Simulation summary

compound, case, method, remark, n-type Schottky barrier height (metal Fermi level to oxide CBM) [eV]
TaN/a-HfO2/TaN metal–insulator–metal (MIM) stack with (001) electrode faces, interface 2, LAK, one small model of the interface; the same calculation in HSE06 failed its lab check, 0.76
TiN/a-HfO2/TiN metal–insulator–metal (MIM) stack with (001) electrode faces, interface 2, LAK, one small model of the interface; the same calculation in HSE06 failed its lab check, 0.72
"MIM capacitor stack with an amorphous SiO2 dielectric, Mo(110) electrodes and 1.8 added O atoms per nm²", interface 1, LAK, one small model of the interface; the same calculation in HSE06 failed its lab check, 2.46
a stack of amorphous Al2O3 between W(110) electrodes, interface 1, DFT-r2SCAN, one small model of the interface; the same calculation in HSE06 failed its lab check, 1.14